Computed values

With DFT-r2SCAN, we obtain for CdNaRbO2 [No. 12] a mean electron mass of 0.31 electron masses. With DFT-r2SCAN, we obtain for Tl4CdSb4Se [No. 160] an energy of formation of 0.0 eV per atom. Calculations on Be2C3 [No. 58] with DFT-r2SCAN yield a lowest optical phonon at the zone centre (negative if imaginary) of 268.2 cm⁻¹, a mean electronic relative permittivity of 6.853 and a long-wavelength refractive index (mean over directions) of 2.618. With DFT-r2SCAN, we obtain for Al4InSb5 [No. 44] (under biaxial strain of +3% in the (001) plane, other dimensions fixed) a lowest optical phonon at the zone centre (negative if imaginary) of 48.34 cm⁻¹.